Simulation summary

Formula; Symmetry; Case; Functional; Result; experiment
MoIr3O8; R-3; neutral O vacancy (next to 3 Ir), 24-atom cell; r2SCAN; "average outward displacement of the defect's nearest neighbors -0.163 Å; displacement d_max of the most displaced host atom 0.325 Å"; -
Pt4Si; P4/nmm; (100) surface, 3.9 Å film; HSE06; work function Φ 5.23 eV; -
WHfSi2C4; #156; gallium replacing silicon (site 1 of 2), substituted fraction x = 1/8; PET-MAD-S 1.6 (machine-learned potential); energy of substitution 1.30 eV; -
InNaK2I4; #10; -; PBEsol; static dielectric constant κ 8.9; -
Ag2Cd3Pd4; #71; -; r2SCAN; formation energy per atom -0.27 eV atom⁻¹; -
HfNi4P2; P42/mnm; neutral P-on-Ni antisite, 28-atom cell; PBEsol; DOS near E_F (about ±0.4 eV) 0.588 states/eV per atom; -
IrHfCa; #129; (100) surface plane, 9.0 Å thick layer; r2SCAN; surface energy 1.27 J m⁻²; -
rhombohedral β-CuCNS; -; tungsten replacing copper, substituted fraction x = 1/8; PBEsol; energy of substitution 4.18 eV; -
TiPd6In; P4/mmm; -; r²SCAN+D3(BJ)-ATM; DOS near E_F (about ±0.4 eV) 0.467 states/eV per atom; -
PdBaGe3; #107; (100) surface plane, 6.8 Å thick layer; HSE06; DOS near E_F (about ±0.2 eV) 0.377 states/eV per atom; -
Cu3Ge; I4/mmm; (100) surface, 7.3 Å film; HISS; work function Φ 4.55 eV; Cu3Ge (ε1 (orthorhombic), Pmmn): work function 4.47 eV (film, epitaxial on c-plane sapphire, twinned, average over surface, KPFM)
AuY5Se4; #87; (100) surface plane, 4.5 Å thick layer; HSE06; theoretical band gap 0.00 eV; -